Computed values

CuAl5 (Pmmm, #47) was studied in EAM (force field), where its Voigt–Reuss–Hill shear modulus equals 33.55 GPa, its Young's modulus (Voigt–Reuss–Hill average) equals 89.55 GPa, its Poisson's ratio (Hill) equals 0.335, its polycrystalline longitudinal elastic wave velocity v_l equals 6.253 km/s, its isotropic aggregate V_S equals 3.117 km/s and its Debye temperature from elastic constants equals 414.0 K. CdLa3Y2 (P4/mmm) was studied in SevenNet-0 (machine-learned potential), where its Voigt–Reuss–Hill shear modulus equals 4.54 GPa, its Young's modulus (Voigt–Reuss–Hill average) equals 13.05 GPa, its second-order elastic constant C11 equals 37.87 GPa, its second-order elastic constant C12 equals 33.49 GPa, its second-order elastic constant C13 equals 31.50 GPa and its second-order elastic constant C33 equals 45.81 GPa. Within SevenNet-0 (machine-learned potential), Zr2TiMoN4 (I4/mmm) is found to have a Voigt–Reuss–Hill shear modulus of 61.40 GPa, a Young's modulus (Voigt–Reuss–Hill average) of 170.8 GPa, a second-order elastic constant C11 of 443.2 GPa, a second-order elastic constant C12 of 162.0 GPa, a second-order elastic constant C13 of 160.3 GPa and a second-order elastic constant C33 of 507.4 GPa. Within rVV10, YZnAsS (R-3m, #166) is found to have a Voigt–Reuss–Hill shear modulus of 20.81 GPa, a Young's modulus (Voigt–Reuss–Hill average) of 56.30 GPa, a second-order elastic constant C11 of 94.02 GPa, a second-order elastic constant C12 of 51.73 GPa, a second-order elastic constant C13 of 48.69 GPa and a second-order elastic constant C33 of 88.23 GPa. HfTaAl2 (Cmmm, #65) was studied in PET-OMAD-S (machine-learned potential), where its Voigt–Reuss–Hill shear modulus equals 64.71 GPa, its Young's modulus (Voigt–Reuss–Hill average) equals 166.7 GPa, its Poisson's ratio (Hill) equals 0.288, its polycrystalline longitudinal elastic wave velocity v_l equals 4.670 km/s, its isotropic aggregate V_S equals 2.550 km/s and its Debye temperature from elastic constants equals 327.7 K. SrZn2SiAs (I4mm) was studied in PET-OMAD-S (machine-learned potential), where its Voigt–Reuss–Hill shear modulus equals 21.80 GPa, its Young's modulus (Voigt–Reuss–Hill average) equals 58.39 GPa, its second-order elastic constant C11 equals 116.4 GPa, its second-order elastic constant C12 equals 25.94 GPa, its second-order elastic constant C13 equals 41.82 GPa and its second-order elastic constant C33 equals 94.00 GPa. Y2CuZnP2O2 (P-4m2, #115) was studied in MACE-MPA-0 (machine-learned potential), where its Voigt–Reuss–Hill shear modulus equals 43.18 GPa, its Young's modulus (Voigt–Reuss–Hill average) equals 114.0 GPa, its second-order elastic constant C11 equals 205.2 GPa, its second-order elastic constant C12 equals 59.11 GPa, its second-order elastic constant C13 equals 68.22 GPa and its second-order elastic constant C33 equals 155.6 GPa. Ba2PtH4 (I4/mmm) was studied in PET-OMAD-S (machine-learned potential), where its Voigt–Reuss–Hill shear modulus equals 13.93 GPa, its Young's modulus (Voigt–Reuss–Hill average) equals 37.07 GPa, its second-order elastic constant C11 equals 60.36 GPa, its second-order elastic constant C12 equals 33.01 GPa, its second-order elastic constant C13 equals 20.79 GPa and its second-order elastic constant C33 equals 59.15 GPa. Within PET-OMAD-S (machine-learned potential), PtO (P42/mmc, #131) is found to have a Voigt–Reuss–Hill shear modulus of 39.56 GPa, a Young's modulus (Voigt–Reuss–Hill average) of 111.4 GPa, a second-order elastic constant C11 of 246.7 GPa, a second-order elastic constant C12 of 134.5 GPa, a second-order elastic constant C13 of 199.0 GPa and a second-order elastic constant C33 of 348.6 GPa. Within SevenNet-l3i5 (machine-learned potential), PrSeF (P4/nmm, #129) is found to have a Voigt–Reuss–Hill shear modulus of 38.28 GPa, a Young's modulus (Voigt–Reuss–Hill average) of 100.7 GPa, a second-order elastic constant C11 of 146.3 GPa, a second-order elastic constant C12 of 71.29 GPa, a second-order elastic constant C13 of 69.29 GPa and a second-order elastic constant C33 of 112.9 GPa. Within PET-OMAD-S (machine-learned potential), V5RuSi2 (P-4m2, #115) is found to have a Voigt–Reuss–Hill shear modulus of 118.5 GPa, a Young's modulus (Voigt–Reuss–Hill average) of 298.5 GPa, a second-order elastic constant C11 of 368.5 GPa, a second-order elastic constant C12 of 130.7 GPa, a second-order elastic constant C13 of 109.1 GPa and a second-order elastic constant C33 of 426.0 GPa. Within PET-OMat-S (machine-learned potential), Ag2HgGeS2Se2 (Fmm2, #42) is found to have a Voigt–Reuss–Hill shear modulus of 15.42 GPa, a Young's modulus (Voigt–Reuss–Hill average) of 41.70 GPa, a Poisson's ratio (Hill) of 0.353, a polycrystalline longitudinal elastic wave velocity v_l of 3.429 km/s, an isotropic aggregate V_S of 1.636 km/s and a Debye temperature from elastic constants of 185.8 K. Within LDA, In2WO6 (P-31m, #162) is found to have a Voigt–Reuss–Hill shear modulus of 100.7 GPa, a Young's modulus (Voigt–Reuss–Hill average) of 261.8 GPa, a second-order elastic constant C11 of 351.8 GPa, a second-order elastic constant C12 of 163.0 GPa, a second-order elastic constant C13 of 162.3 GPa and a second-order elastic constant C33 of 288.9 GPa. Within PET-OMat-S+D3(BJ) (machine-learned potential), RbInBr3 (Imm2, #44) is found to have a Voigt–Reuss–Hill shear modulus of 3.41 GPa, a Young's modulus (Voigt–Reuss–Hill average) of 9.00 GPa, an ω_max(Γ) of the simulation cell of 222.9 cm-1, a Poisson's ratio (Hill) of 0.319, a polycrystalline longitudinal elastic wave velocity v_l of 1.873 km/s and an isotropic aggregate V_S of 0.966 km/s. Within EAM (force field), TiTaWMo (Pmmm, #47) is found to have a Voigt–Reuss–Hill shear modulus of 93.61 GPa, a Young's modulus (Voigt–Reuss–Hill average) of 245.2 GPa, a Poisson's ratio (Hill) of 0.309, a polycrystalline longitudinal elastic wave velocity v_l of 5.166 km/s, an isotropic aggregate V_S of 2.713 km/s and a Debye temperature from elastic constants of 354.1 K. Ni2CuIn4 (I4/mmm, #139) was studied in SevenNet-l3i5 (machine-learned potential), where its Voigt–Reuss–Hill shear modulus equals 18.87 GPa, its Young's modulus (Voigt–Reuss–Hill average) equals 52.84 GPa, its second-order elastic constant C11 equals 107.9 GPa, its second-order elastic constant C12 equals 77.67 GPa, its second-order elastic constant C13 equals 78.82 GPa and its second-order elastic constant C33 equals 107.4 GPa. Within PBEsol, AlGa2N3 (Imm2) is found to have a Voigt–Reuss–Hill shear modulus of 110.5 GPa, a Young's modulus (Voigt–Reuss–Hill average) of 278.5 GPa, a Poisson's ratio (Hill) of 0.260, an empirically estimated Vickers hardness of 16.69 GPa and a polycrystalline longitudinal elastic wave velocity v_l of 8.079 km/s. Na2LiWO3F3 (R3) was studied in PBEsol, where its Voigt–Reuss–Hill shear modulus equals 25.58 GPa, its Young's modulus (Voigt–Reuss–Hill average) equals 65.54 GPa, its second-order elastic constant C11 equals 88.53 GPa, its second-order elastic constant C12 equals 31.41 GPa, its second-order elastic constant C13 equals 30.92 GPa and its second-order elastic constant C33 equals 85.79 GPa. BaNb2F6 (P-31m, #162) was studied in PET-MAD-S 1.6 (machine-learned potential), where its Voigt–Reuss–Hill shear modulus equals 27.96 GPa, its Young's modulus (Voigt–Reuss–Hill average) equals 74.98 GPa, its second-order elastic constant C11 equals 124.2 GPa, its second-order elastic constant C12 equals 71.96 GPa, its second-order elastic constant C13 equals 51.03 GPa and its second-order elastic constant C33 equals 114.6 GPa. Within PET-MAD-S 1.6 (machine-learned potential), KNaO6At2 (R3, #146) is found to have a Voigt–Reuss–Hill shear modulus of 18.67 GPa, a Young's modulus (Voigt–Reuss–Hill average) of 49.19 GPa, an ω_max(Γ) of the simulation cell of 647.7 cm-1, a ΔH_mix relative to KO3At (R3c) and NaO3At (R3c) of 5.542 meV/atom, a Poisson's ratio (Hill) of 0.317 and a polycrystalline longitudinal elastic wave velocity v_l of 3.470 km/s. Within PET-OMAD-S (machine-learned potential), LaPtGaN (P4/nmm) is found to have a Voigt–Reuss–Hill shear modulus of 28.92 GPa, a Young's modulus (Voigt–Reuss–Hill average) of 81.06 GPa, a second-order elastic constant C11 of 145.0 GPa, a second-order elastic constant C12 of 135.0 GPa, a second-order elastic constant C13 of 111.2 GPa and a second-order elastic constant C33 of 249.4 GPa. Within Stillinger-Weber (force field), Cd6S2Te3Se (P1, #1) is found to have a Voigt–Reuss–Hill shear modulus of 26.10 GPa, a Young's modulus (Voigt–Reuss–Hill average) of 66.46 GPa, a Poisson's ratio (Hill) of 0.273, a polycrystalline longitudinal elastic wave velocity v_l of 3.862 km/s, an isotropic aggregate V_S of 2.157 km/s and a Debye temperature from elastic constants of 231.1 K. Within PBEsol, Cr3Si-type Nb3Sb (under 8 GPa) is found to have a Voigt–Reuss–Hill shear modulus of 103.0 GPa, a Young's modulus (Voigt–Reuss–Hill average) of 267.8 GPa, a second-order elastic constant C11 of 394.6 GPa, a second-order elastic constant C12 of 136.0 GPa, a second-order elastic constant C44 of 88.49 GPa and a Poisson's ratio (Hill) of 0.299. Within rigid-ion Morse (force field), Ba4ZrSnO8 (Cmmm) is found to have a Voigt–Reuss–Hill shear modulus of 51.01 GPa, a Young's modulus (Voigt–Reuss–Hill average) of 131.7 GPa, an ω_max(Γ) of the simulation cell of 862.0 cm-1, a Poisson's ratio (Hill) of 0.291, a polycrystalline longitudinal elastic wave velocity v_l of 5.241 km/s and an isotropic aggregate V_S of 2.844 km/s.